First-principles data

- Pt3GeBi5, thin (10-10)-oriented layer, ≈11-Å-thick layer with the outermost Bi substituted by As, indices in the ordered crystal's lattice basis: HISS+SOC calculated band gap 0.00 eV
- Mg3Zr2Ga3 (space group Pmmm, No. 47): r2SCAN lattice constant a 4.037 Å, lattice constant b 4.237 Å, lattice constant c 8.704 Å
- Ti2Rh (space group I4/mmm, No. 139), Hf_Rh, 1 out of 9: r2SCAN substitution energy 3.28 eV
- Rb3KAu2Sb2 (space group Pm, No. 6), neutral Vac_Rb (site 3 of 3), periodic cell with 32 atoms: PBEsol (remark: doubtful: the moment doesn't fit the electron count, so bands are partly filled on this k-mesh) net spin moment of the cell 0.731 μB, largest spin moment on one atom 0.064 μB
- Y4Al3GaO12 (space group P-1, No. 2): PBEsol mean electron effective mass 0.59 electron masses
- Rh2ZnSn4 (space group R-3m, No. 166), neutral Sn_i, periodic cell with 28 atoms: optPBE-vdW density of states within about 0.4 eV of the Fermi level 0.395 states/eV per atom
- In4GaP4Sb (space group Imm2, No. 44): PBEsol elastic Debye temperature 274.6 K
- Sc3IrGa3 (space group C2/m, No. 12), Sn_Ga (next to 1 Ga and 3 Ir), 1 out of 18: HSE06 substitution energy 0.31 eV
- Nb3Al8 (space group C2/m, No. 12): r2SCAN volume 15.9 Å³ per atom
- Sc2AsTe (space group C2/m): WC density of states within about 0.4 eV of the Fermi level 0.482 states/eV per atom
- BaMg2S3 (space group Immm), neutral Ba vacancy, 30-atom cell: HSE06 (remark: doubtful) net spin moment of the cell 2 μB
- NbWMo2C2 (space group P21), (001) surface, 18.2 Å film: SOGGA calculated band gap 0.00 eV